First-principles data

formula; symmetry; theory; computed band-gap energy [eV]
Ga2Mn2Y2Si; C2/m; HSE; 0.00